Simulation summary

r2SCAN gives a neutral boron vacancy defect (site 2 of 4) in Ni5FeB6 in Amm2 (36-atom cell) a largest shift of a host atom of 0.060 Å.